{"compound": "isolated Au adatom at the B-type step (triangular microfacet) on Re(0001)", "method": "r²SCAN+rVV10", "nearest-neighbor Re distance at the step foot [angstrom]": 2.70, "Bader charge at the step's foot [e]": -0.44, "magnitude of the Hirshfeld spin moment at the step's foot [Bohr magnetons]": 0.00}
{"compound": "fluorinated m-HfO₂(001) with 7.6 bridging F/nm²", "system": "C atom (bonded to 2 H and C, and to Hf of the surface) of intact adsorbed C2H4, coverage 0.95 × 10¹⁴ cm⁻²", "method": "r²SCAN on r²SCAN+rVV10 geometries", "remark": "one of several forms of this termination; the surface is metastable, as it has a lower form", "Bader effective charge of carbon in the ground state [e]": -0.05, "C Bader charge (core-hole state, incl. hole charge) [e]": -1.28, "adsorbate Bader electron gain in the core-hole state (overstates charge transfer)": 0.15}
{"compound": "α-SiO₂ (quartz) (10-10) with 7.6 vicinal Si–OH per nm²", "system": "etch step (*O)SiF3 + HF(g) + H2O(g) → *OH + H2O(g) + SiF4(g) (HF breaking the last Si-O back bond, with H2O as the proton's relay; once the site has reacted with 2 HF), 1.31 nm² surface cell", "method": "HSE06-D3(BJ)//r²SCAN+rVV10 with a ωB97M-V cluster correction", "remark": "r2SCAN+rVV10 missed its lab check on barriers; a higher saddle may lie on the way; a lower path may exist; the saddle covers only a later part of the step", "E_act (adsorbed reactants → TS) [eV]": 1.38, "barrier height relative to the separated reactants [eV]": 0.18}
{"compound": "HfSiO4", "space_group": "I41/amd", "system": "B on Si's site next to P on Si's site, in its lowest form at each charge", "method": "HSE06", "remark": "the supercell may bias an open shell's anisotropy; not checked against measurements", "strain derivative of the defect formation energy, dE_f/dε, for biaxial tension in the (001) plane, q = +1, EF at the VBM [meV/%]": 39, "strain sensitivity of the defect formation energy under [100] uniaxial tensile stress, signed minimum over orientations (q = +1, Fermi level at VBM) [meV/%]": -13, "max ∂E_form/∂ε for [100] uniaxial stress, tension positive, maximum taken over orientations, charge state q = +1, εF = VBM [meV/%]": 50}
{"compound": "H₂O₂* → 2 OH* on acac-precovered Mo(110) (2.3 acac/nm²)", "system": "1.75 nm² cell, acac: acetylacetonate", "method": "optB88-vdW//rev-vdW-DF2", "remark": "the same calculation in rev-vdW-DF2 missed its lab check on clean surfaces' barriers; the layer rearranges into a lower form than its reference; the layer has a lower arrangement that the search missed; no saddle, as the path falls straight to the products; a reactant or product has no intact minimum", "ΔE from the separately adsorbed products to the top of the proposed path [eV]": 5.00}
{"compound": "tetragonal Al₄Ca", "space_group": "I4/mmm", "system": "rearranged defect originating from C_Al, initial configuration on aluminum site 4d", "method": "LAK + defect scattering theory", "remark": "not checked against measurements; a host atom left its site as it relaxed; may depend on the cell's size", "Δρ0,avg/c in the dilute limit [μΩ cm per at.%]": 73.4}
{"compound": "Rh thermal ALD on Rh(211) with Rh(acac)(COD) as the precursor and H₂O as the co-reactant", "system": "doses: 10 Pa for 2 s then 100 Pa for 10 s, with 5 s purges, acac: acetylacetonate, cod: 1,5-cyclooctadiene", "method": "a mean-field microkinetic model on r²SCAN+rVV10//rev-vdW-DF2 (worse than guessing on published processes)", "remark": "this model missed its lab check; every site acts as a step edge in the model; the precursor already loosens a ligand as it lands; the model has no sink for the precursor's carbon, so any that stays limits growth; the slab's lower magnetic state isn't used; no growth of Rh; that may be false, as this functional puts deposition too far uphill", "net areal density of Rh atoms added per cycle at 200 °C [atoms/nm²]": 0.0097}
{"compound": "surface reaction CCHC(CC)CC_ads → CCHCCC_ads + C2_ads at the Al/Ru-terminated (110) surface of RuAl", "method": "harmonic transition-state theory on r²SCAN+rVV10//rev-vdW-DF2", "remark": "the same calculation in rev-vdW-DF2 missed its lab check on barriers; the slab's lower magnetic state isn't used", "log10 kf(200 °C) in s⁻¹": 0.5, "log10 kf(300 °C) in s⁻¹": 2.8, "log10 kf(400 °C) in s⁻¹": 4.4, "log₁₀(k_−1/s⁻¹), reverse step, per site with θ = 1 for each reacting adsorbate, T = 300 °C": 3.9}
{"compound": "orthorhombic NiSi", "space_group": "Pnma", "system": "(100) cleavage, MnP-type, b < a < c, cleaved between atomic layers 0.73 Å apart, both faces Si-terminated", "method": "r²SCAN", "broken-bond density [per nm²]": 43.0, "longitudinal modulus along the plane normal [GPa]": 309}
{"compound": "monoclinic ZrO₂", "space_group": "P2₁/c", "system": "Mg_Zr–Si_Zr, charge -2, C1 symmetry, local vibrational mode: the highest of 3", "method": "r²SCAN", "remark": "the structure may be metastable in r2SCAN", "squared amplitude of the normalised mass-weighted eigenvector on one O atom at a distance of 1.64 Å from the defect Si": 0.47, "mode kinetic energy fraction on the defect Si": 0.36, "squared amplitude of the normalised mass-weighted eigenvector on one O atom at a distance of 1.65 Å from the defect Si": 0.12}
{"compound": "amorphous Ga-Zn oxide (Ga:Zn = 1:1)", "system": "Ga atom (with a share of the trapped electrons; neighbours O at 1.84, 1.97 and 1.98 Å; nearest metal Zn at 2.65 Å; 1.62 Å from the defect) at an O vacancy (charge 0; the missing O was bonded to 1 Ga and 3 Zn; nearest metals Zn at 1.6 Å, Ga at 1.6 Å, Zn at 1.8 Å, Ga at 3.0 Å and Zn at 3.0 Å)", "method": "r²SCAN", "remark": "such values missed their lab check; a learned potential made the glass", "C_Q(⁷¹Ga) [MHz]": -23.3, "asymmetry parameter η of the electric field gradient tensor": 0.58}
{"compound": "HfF₄(-111) facet", "system": "reaction Hf(C2H5)* + 3 F* → Hf vacancy + HfF3(C2H5)(g) at a top Hf atom (originally bonded to 6 F), 1.78 nm² surface cell", "method": "HSE06-D3(BJ)//r²SCAN+rVV10", "remark": "not checked against measurements", "ΔE_des of the etch product [eV]": 2.80}
{"compound": "gas-phase dissociation GeH(NMe2)2 → GeH(NMe2) + NMe2", "method": "CCSD(T)//ωB97X-D3(BJ)", "remark": "not checked against measurements", "BDE(0 K) [eV]": 1.28}
{"compound": "GaN(10-10) slab with a single H adsorbed on every top-layer N and a single NH₂ on every top-layer Ga", "system": "band of the umbrella of CH3 bonded to Si (3 modes per cell) at the reacting site after the step N-H* + SiMe3(NMe2) → N-SiMe3* + HNMe2, cell area 1.0 nm²", "method": "GGA-PBEsol", "remark": "not checked against measurements; another conformer than in r2SCAN+rVV10; the product may have lower forms", "infrared intensity I⊥ (per cell, field perpendicular to the surface plane) [km/mol]": 22}
{"compound": "amorphous In₂O₃ (a-In₂O₃)", "system": "H atom (neighbours In at 1.92 Å (which has 5 O), In at 2.11 Å (5 O); nearest O at 2.65 and 2.67 Å) at an O vacancy holding one H (charge 0; as H on metal; the missing O was bonded to 4 In; nearest metals In at 2.4 Å, In at 2.5 Å, In at 2.5 Å, In at 2.5 Å and In at 2.6 Å)", "method": "HSE06 on r²SCAN geometries", "remark": "a learned potential made the glass; it may ionize in a larger cell; this form is never the stable one in HSE06", "s-projected atomic spin population (PAW sphere) [electrons]": 0.019}
{"compound": "sapphire (Al₂O₃)", "system": "F_O–Zr_Al, charge -2, atom: Al with 1 F at 1.81 Å and 5 O at 1.97 to 2.10 Å, 1.8 Å from the defect", "method": "r²SCAN", "ground-state partial charge on aluminum from Bader analysis [e]": 2.04, "change in Al Bader charge relative to the perfect crystal [e]": -0.47}
{"compound": "a-In-Zn-O (cation ratio In:Zn = 1:5)", "system": "O atom (bonded to 1 In and 3 Zn; 3.23 Å from the defect) at an O vacancy (charge 0; the missing O was bonded to 4 Zn; nearest metals Zn at 1.6 Å, Zn at 1.8 Å, Zn at 1.8 Å, Zn at 2.2 Å and Zn at 2.7 Å)", "method": "HSE06 on r²SCAN geometries", "remark": "such values missed their lab check; a learned potential made the glass; it may ionize in a larger cell; the sign means little, as η is near 1", "¹⁷O quadrupole coupling constant (C_Q) [MHz]": -2.68}
{"compound": "InGaZnO4", "space_group": "P2/m", "system": "Ga on Zn's site next to Zn on Ga's site, with its cations ordered, net spin 1 μB at charge +1 and 0 μB at charge 0, in a metastable form at charge 0", "method": "HSE06", "mass-weighted atomic displacement between the relaxed +1 and 0 charge states [amu^½ Å]": 2.67, "maximum atomic displacement between charge states +1 and 0 [angstrom]": 0.15}
{"compound": "pristine GaAs(110)", "system": "O atom (bonded to C and Al, and to Ga of the surface) of intact adsorbed AlMe2(OiPr), coverage 0.74 × 10¹⁴ cm⁻²", "method": "r²SCAN on r²SCAN+rVV10 geometries", "Bader effective charge of oxygen in the ground state [e]": -1.33, "O Bader charge (core-hole state, incl. hole charge) [e]": -0.80, "adsorbate Bader electron gain in the core-hole state (overstates charge transfer)": 0.24}
{"compound": "amorphous oxide with a metal composition of In:Ga:Zn = 10:1:1", "system": "O atom (bonded to 3 In; 3.37 Å from the defect) at interstitial H (charge -1; as a hydroxyl; nearest metals In at 2.4 Å, In at 2.7 Å, In at 2.8 Å, Ga at 2.9 Å and In at 3.4 Å)", "method": "LAK on r²SCAN geometries", "remark": "such values missed their lab check; a learned potential made the glass; the structure isn't a minimum in HSE06; it may ionize in a larger cell; metals trap two of the electrons, and in HSE06 such forms are almost never as stable as charge +1; includes a lasting rearrangement of the glass; the sign means little, as η is near 1", "¹⁷O quadrupole coupling constant (C_Q) [MHz]": -3.00}
{"compound": "zinc blende SiC", "system": "point defect Ptᵢ, charge +2, defect conc. 1E20 cm-3, w/o free-carrier scattering", "method": "HSE06 (partly with r²SCAN force constants) + T-matrix and Boltzmann transport", "remark": "the same calculation in r2SCAN missed its lab check on dopants that give free carriers; the defect's scattering is probably a little low; from a small supercell, whose images affect the defect strongly", "average phonon-defect scattering rate at 2 THz [ns⁻¹]": 10, "average phonon-defect scattering rate at 3 THz [ns⁻¹]": 430, "average phonon-defect scattering rate at 4 THz [ns⁻¹]": 260, "average phonon-defect scattering rate at 6 THz [ns⁻¹]": 77, "average phonon-defect scattering rate at 8 THz [ns⁻¹]": 170, "average phonon-defect scattering rate at 12 THz [ns⁻¹]": 150}
{"compound": "a-Ga-Zn-O (cation ratio Ga:Zn = 2:1)", "system": "Ga atom (with a share of the trapped electrons; neighbours O at 1.90, 1.92 and 1.93 Å; nearest metal Ga at 2.42 Å; 1.61 Å from the defect) at an O vacancy with one H 3.6 Å away (charge -1; as H on metal; the missing O was bonded to 2 Ga and 1 Zn; the metals nearest to the vacant site are Ga at 1.5 Å, Ga at 1.6 Å, Zn at 2.1 Å, Ga at 3.2 Å and Ga at 3.2 Å)", "method": "LAK ΔSCF on r²SCAN geometries", "remark": "not checked against measurements; a learned potential made the glass; metals trap two of the electrons; includes a lasting rearrangement of the glass; without the cell's charged background, about 0.2 eV higher per unit of positive charge", "ΔBE(Ga 2p) relative to the Ga mean in the defect-free film [eV]": -0.55}
{"compound": "H-covered GaP(001)-2×2", "system": "reaction Ga(C2H5)3(g) + H* → Ga(C2H5)2* + C2H6(g) (exchange with a surface group; the molecule's C atom bonds to the surface group's H atom, and the rest of the molecule stays on the surface) at a surface P atom, one H on each dimer, 1.18 nm² cell", "method": "r²SCAN+rVV10", "remark": "not checked against measurements; includes a rearrangement after desorption", "energy of desorption of the gaseous product [eV]": -0.10}
{"compound": "loss of one H atom from adsorbed CHC(O)CC(O)O to the Ir(100) surface, leaving CC(O)CC(O)O* and H*", "method": "harmonic transition-state theory on RPBE//rev-vdW-DF2", "log10 kf(200 °C) in s⁻¹": 3.9, "log10 kf(300 °C) in s⁻¹": 5.6, "log10 kf(400 °C) in s⁻¹": 6.7, "log₁₀(k_−1/s⁻¹), reverse step, per site with θ = 1 for each reacting adsorbate, T = 300 °C": 6.6}
{"compound": "reaction Mo((CH3)3CN)2* → Mo((CH3)3CN)* + (CH3)3CN* on Mo/Si-terminated tetragonal MoSi2(110)", "method": "harmonic transition-state theory on r²SCAN+rVV10//rev-vdW-DF2", "remark": "the same calculation in rev-vdW-DF2 missed its lab check on barriers", "log10 kf(200 °C) in s⁻¹": -1.6, "log10 kf(300 °C) in s⁻¹": 0.9, "log10 kf(400 °C) in s⁻¹": 2.7, "log₁₀(k_−1/s⁻¹), reverse step, per site with θ = 1 for each reacting adsorbate, T = 300 °C": 3.5}
{"compound": "transition state of the gas-phase abstraction Ta(N(CH3)2)5 + CH3 → Ta(CH3NCH2)(N(CH3)2)4 + CH4", "system": "on the doublet potential energy surface", "method": "ωB97X-D3(BJ)", "absolute frequency of the imaginary mode [cm^-1]": 1452, "Hirshfeld charge of the first reactant fragment [e]": 0.06, "summed atomic spin populations Σρ_spin of the reactant 1 fragment": 0.44}
{"compound": "otherwise H-covered Si(111)", "system": "band of the Si-Si stretch of SiH bonded to two Cl and Si (mixed with the motion of the slab's own bonds; symmetric Si-Cl stretch of Cl bonded to Si; one mode per cell) at the reacting site after the step SiHCl3(g) → SiHCl2* + Cl* (at two neighbouring top atoms (bare Si and bare Si)), 1.2 nm² cell", "method": "rev-vdW-DF2", "remark": "not checked against measurements; the product may have lower forms; less sure, as it couples to atoms that were held", "infrared intensity I⊥ (per cell, field perpendicular to the surface plane) [km/mol]": 1.8}
{"compound": "Si• with Ge, O and Si back bonds near the interface of HfO₂/SiO₂ on Si₀.₇₅Ge₀.₂₅(001) coherently strained to Si", "system": "0.6 Å into the Si0.75Ge0.25 from interface 1, the upper (001) face of Si0.75Ge0.25 against SiO2, total charge 0, reaction: Si• + HF → Si-F + H", "method": "r²SCAN", "remark": "one path at one site in one model; not checked against measurements", "reaction energy from isolated reactants to isolated products [eV]": -0.13}
{"compound": "COOH adsorbed on Ru(10-15) precovered with 2.4 Me-amd per nm²", "system": "1.69 nm² cell, Me-amd: N,N'-dimethylacetamidinate", "method": "rev-vdW-DF2", "remark": "this method missed its lab check on clean surfaces; the clean surface's cell may differ in width", "E_ads − E_ads(clean surface), positive if weaker [eV]": -0.02}
{"compound": "a-In-Ga-O (cation ratio In:Ga = 1:5)", "system": "O atom (bonded to 3 Ga; 2.77 Å from the defect) at interstitial H (charge -1; as H on metal; nearest metals Ga at 1.6 Å, In at 2.3 Å, Ga at 3.0 Å, In at 3.1 Å and Ga at 3.2 Å)", "method": "HSE06 on r²SCAN geometries", "remark": "such values missed their lab check; a learned potential made the glass; usually not the lowest form at this charge", "¹⁷O quadrupole coupling constant (C_Q) [MHz]": 3.71}
{"compound": "wurtzite AlN", "space_group": "P6₃mc", "system": "point defect Ag_Al, charge 0, spin 1, about C1 symmetry, nucleus: Al with 4 N at 1.87 to 1.89 Å, 1.87 Å from the atom with the most spin, the lower in axial coupling's size of 2 such", "method": "PBEsol on HSE06 geometries", "remark": "the isotropic part lacks core polarization", "²⁷Al Fermi contact coupling A_iso [MHz]": -6.96, "²⁷Al anisotropic hyperfine constant b (A∥ = a + 2b) [MHz]": 0.27}
{"compound": "hexagonal La₂O₃", "space_group": "P-3m1", "system": "point defect Ga_La", "method": "r²SCAN with HSE06 band edges", "remark": "the carriers may be the host's own; a charge may not be stable; a further charge may be stable", "most positive stable charge state [e]": 2}